DFT results

When a (10-10) film of Rb2AgRhCl6 (about 12 Å thick (on the ordered crystal's own axes), with K for the outermost Rb) is calculated with PBEsol, the calculated E_gap is 1.38 eV.

When a neutral missing Pd atom (site 2 of 3) in Cu₃Pd₅ (space group Cmmm) (supercell size: 32 atoms, chemical potential limit: Pd-rich) is calculated with r²SCAN, the formation enthalpy is 1.33 eV.

When the (001) surface of PbAl2TiO6 (space group C2/c) (5.5 Å film) is calculated with vdW-DF-C09, the calculated E_gap is 3.01 eV.

We ran PBEsol on Cd substituting for Zn (12-fold site) in BaZn6Si2 (space group P4/mmm) (1 in 24) and found that its ΔE_sub is 0.04 eV.

When the (111) surface of K2Po (space group Fm-3m) (9.6 Å film) is calculated with HSE06, the IP is 3.90 eV.

We ran r²SCAN+SOC on the (112̄0) facet of AgGaTe₂ (space group R3m) (slab thickness = 8.9 Å) and found that its IP is 5.17 eV.

We ran r²SCAN on Ge incorporated on the Al sublattice in D03 AlCu₃ (substitution level 1/8) and found that its density of electronic states g(E) within roughly 0.4 eV on either side of the Fermi level is 0.265 states/eV per atom.

When the (100) facet of PtRh₃ (space group I4/mmm) (slab thickness = 7.6 Å) is calculated with BEEF-vdW, the vacuum work function is 5.46 eV.

When a neutral missing Zn atom in AlFe₂Zn (space group P4/mmm) (32-site supercell) is calculated with HSE06 (remark: doubtful), the net spin magnetization integrated over the cell is 44.8 μB.

We ran PET-OMat-S (machine-learned potential) on Ca₂N₅W₂ (space group C2/m) and found that its average volume per atom is 14.9 A^3/atom.

When the (101̄1) facet of AlB2-type B₂Mg (space group P6/mmm) (slab thickness = 12.7 Å) is calculated with r²SCAN+rVV10, the vacuum work function is 3.59 eV.

We ran r²SCAN on the (100) facet of Pb₃Se₄Sn (space group I4/mmm) (slab thickness = 6.1 Å) and found that its IP is 4.39 eV.

We ran PET-OMat-S (machine-learned potential) on AgCuNiSn (space group R3̄m) and found that its enthalpy of formation is 0.00 eV/atom.

We ran PBEsol on HfMoGe (space group Pnma) and found that its enthalpy of formation is -0.60 eV/atom.

We ran HSE06 on a neutral missing Sn atom (site 1 of 3) in AgCa₂Sn₄Zn₃ (space group P4̄m2) (30-site supercell) (remark: doubtful: a label or description may not fit the structure that was computed) and found that its density of electronic states g(E) within roughly 0.4 eV on either side of the Fermi level is 0.294 states/eV per atom.

When vanadium incorporated on the Ta sublattice in ordered KTa₀.₇₅Nb₀.₂₅O₃ (space group Im3̄m) (substitution level 1/6) is calculated with HISS, the calculated largest eigenvalue gap in the neighborhood of the Fermi level is 4.256 eV and the calculated energy separation between the highest filled and lowest empty states is 4.256 eV.

We ran r²SCAN+rVV10 on Pb incorporated on the Sb sublattice (site 1 of 2) in Sb₄SnTe₇ (space group P3̄m1) (substitution level 1/12) and found that its cell parameter a is 4.310 Å, its c lattice constant is 24.27 Å, its average bond length at the dopant site (6 nearest neighbors) is 3.209 Å and its relative change in mean atomic volume is 0.006 %.

We ran MACE-MPA-0 (machine-learned potential) on Bi₂O₂S (space group Pnnm) and found that its average volume per atom is 18.4 A^3/atom.

When Nb₂Rh₉Zn (space group P4/mmm) is calculated with PBEsol, the bulk modulus is 263 GPa.

We ran SOGGA on the (101) surface of Hf5Te4 (space group I4/m) (7.0 Å film) and found that its calculated E_gap is 0.00 eV.

When a (111) film of WMo (about 7 Å thick, with Ta for the outermost W) is calculated with r²SCAN, the density of electronic states g(E) within roughly 0.2 eV on either side of the Fermi level is 0.627 states/eV per atom.

We ran LDA on a neutral Sb-on-P antisite (site 1 of 3) in GaAlPSb (space group P3m1) (48-atom cell) and found that its calculated energy separation between the highest filled and lowest empty states is 0.000 eV.

When a neutral missing Pt atom in Ge₄Pt₄Y₃ (space group C2/m) (33 atoms per supercell, pure elements as reference) is calculated with vdW-DF2 (remark: doubtful: it includes the strain energy of another functional's geometry), the formation enthalpy is 0.64 eV.

We ran GFN1-xTB (tight binding) on ZrSe2 (space group Fd-3m) and found that its average volume per atom is 26.4 A^3/atom.